compound & symmetry & method & result \\
\hline
LaPtCd$_{2}$(001) & Cmcm, orthorhombic & r²SCAN+rVV10 & surface energy 1.21 J m⁻² \\
datolite-type GdGeBO$_{5}$ & - & r²SCAN & formation energy -2.74 eV/atom \\
Ga$_{12}$O$_{17}$ & C2/m, monoclinic & HSE & calculated band-gap energy 3.60 eV \\
Rb$_{2}$ZnSiH$_{6}$ & P6$_{3}$mc, hexagonal & r²SCAN & magnetization M 0.00 Bohr magnetons per atom \\